When a neutral vacant nitrogen site (site 2 of 2) in C1 N3 Zr4 [P4/mmm] (under +2.4% of biaxial strain in the (001) plane, 32-atom cell, from the pure elements) is calculated with PBEsol (remark: doubtful), the defect formation enthalpy ΔH_f is 3.54 eV.
When a neutral vacant nitrogen site (site 2 of 3) in C1 N3 Zr6 [R3] (30-atom cell, from the pure elements) is calculated with PBEsol (remark: doubtful: it includes the strain energy of another functional's geometry), the defect formation enthalpy ΔH_f is 4.06 eV.
When a neutral Ge-on-Si antisite (site 4 of 13) in GeSi13 [Cm] (42-atom cell, Si-rich) is calculated with PBEsol, the defect formation enthalpy ΔH_f is 0.00 eV.
We ran SevenNet-l3i5 (machine-learned potential) on a neutral O interstitial in TaSnS2 [P63/mmc] (32-atom cell, from the pure elements) and found that its defect formation enthalpy ΔH_f is -2.02 eV.
When a neutral vacant nickel site in Ge4 Ni1 Ru1 [R-3m] (24-atom cell, from the pure elements) is calculated with r2SCAN (remark: doubtful: it includes the strain energy of another functional's geometry), the defect formation enthalpy ΔH_f is 1.12 eV.
We ran SevenNet-0 (machine-learned potential) on a neutral C-on-Si antisite in SnSi3CGe3 [R3m] (32-atom cell, from the pure elements) and found that its defect formation enthalpy ΔH_f is 1.95 eV.
When a neutral Te-on-Mo antisite (site 2 of 2) in WMoTe4 [Pm] (24-atom cell, from the pure elements) is calculated with PET-OMAD-S (machine-learned potential) (remark: doubtful: it includes the strain energy of another functional's geometry), the defect formation enthalpy ΔH_f is 1.93 eV.
We ran RPBE on a neutral vacant titanium site (site 2 of 2) in Al1 C2 In1 Ti4 [P-6m2] (32-atom cell, from the pure elements) (remark: doubtful: it includes the strain energy of another functional's geometry) and found that its defect formation enthalpy ΔH_f is 4.95 eV.
We ran PBEsol on a neutral N vacancy (next to 2 Ga and 2 In) in InGaAlN3 [Imm2] (30-atom cell, from the pure elements) and found that its defect formation enthalpy ΔH_f is 2.38 eV.
When a neutral vacant germanium site (site 2 of 5) in Ge7 Si1 [Amm2] (32-atom cell, Ge-rich) is calculated with PBEsol, the defect formation enthalpy ΔH_f is 2.43 eV.
We ran r2SCAN on a neutral As vacancy (site 5 of 5) in Ga6As5Sb [P1] (24-atom cell, from the pure elements) and found that its defect formation enthalpy ΔH_f is 3.32 eV.
We ran PBE on a neutral vacant gallium site in B1 Ga1 P2 [R3m] (under +1% of biaxial strain in the (0001) plane ({111} on the underlying cubic axes), 28-atom cell, from the pure elements) and found that its defect formation enthalpy ΔH_f is 2.48 eV.